Formula & System & Theory & Remark & Activation barrier from the adsorbed state [eV] & Transition state energy with respect to the isolated reactants [eV] & ΔE‡_rev (adsorbed products) [eV] & Maximum uphill energy along the full pathway through desorption, from any state to any later one [eV] \\
\hline
α-cristobalite SiO2(101) with 4.9 single silanols per nm² & reaction O-H* + HfCp2Cl2 → O-Hf(C5H5)2Cl* + HCl (first ligand exchange), 1.63 nm² cell & r2SCAN+rVV10 & this method missed its lab check on barriers & 0.53 & -0.36 & 0.40 & 0.64 \\